DFT results

## triclinic Zn2CrAs2O9 (P1)
DFT-r2SCAN results
maximum spin magnetic moment on a single atom: 2.070 Bohr magnetons